- short-circuited NbN(111)/GaN(0001)/NbN(111) capacitor with a wurtzite film and N-terminated electrodes, monodomain film of 8 cation layers, rocksalt NbN electrodes strained to the film lattice, sharp interfaces, layer index increasing along P: r2SCAN+rVV10 (remark: not checked against measurements) out-of-plane polar cation-anion offset in cation plane 7 0.63 Å, out-of-plane polar cation-anion offset in cation plane 8 0.63 Å
- short-circuited Ag/BaTiO3/Ag heterostructure (tetragonal P4mm film, all layers (001)-oriented), 17 cation planes thick, ending in BaO, fcc Ag strained to fit the film, abrupt single-domain model, planes counted from the interface that the polarization points away from: r2SCAN+rVV10 (remark: not checked against measurements) out-of-plane polar cation-anion offset in cation plane 7 0.07 Å, out-of-plane polar cation-anion offset in cation plane 8 0.09 Å, out-of-plane polar cation-anion offset in cation plane 9 0.07 Å, out-of-plane polar cation-anion offset in cation plane 10 0.09 Å, out-of-plane polar cation-anion offset in cation plane 11 0.07 Å, out-of-plane polar cation-anion offset in cation plane 12 0.09 Å